First-principles data

Compound & Space group & Theory & Remark & Magnetic moment per atom [μB/atom] \\
\hline
monoclinic Ag$_2$S$_4$ScV & #12 & DFT (r2SCAN) & - & 0.2 \\
hexagonal CaRu$_3$Si$_2$ & #191 & DFT (r2SCAN) & - & 0.0 \\
orthorhombic As$_4$PdRu$_3$Sr$_2$ & #21 & DFT (r2SCAN) & - & 0.0 \\
hexagonal InSrZn & #194 & DFT (r2SCAN) & - & 0.0 \\
orthorhombic F$_4$KLu & #31 & DFT (r2SCAN) & - & 0.0 \\
cubic Fe$_4$RuZr & #216 & DFT (r2SCAN) & - & 1.9 \\
half-Heusler RuSbTi & - & DFT (r2SCAN) & - & 0.3 \\
monoclinic BaBeFO$_4$P & #9 & DFT (r2SCAN) & - & 0.0 \\
orthorhombic ordered W$_{0.5}$Mo$_{0.5}$CrRh$_3$ & #38 & DFT (r2SCAN) & - & 0.0 \\
tetragonal CsLi$_2$S$_4$Sb & #121 & r²SCAN+rVV10 & - & 0.0 \\
hexagonal AsIrLu & #189 & DFT (r2SCAN) & - & 0.0 \\
tetragonal BMg$_3$N$_3$ & #123 & r²SCANh & - & 0.0 \\
orthorhombic BeNb$_2$O$_4$ & #26 & DFT (PBE) & - & 0.0 \\
orthorhombic CaGeSi & #63 & DFT (PBE) & - & 0.0 \\
monoclinic BaFeO$_8$P$_2$ & #12 & r²SCAN+U & the magnetic order is undecided & 0.3 \\
CsCl-type DyMg & - & DFT (r2SCAN) & 4f moments left out & 0.0 \\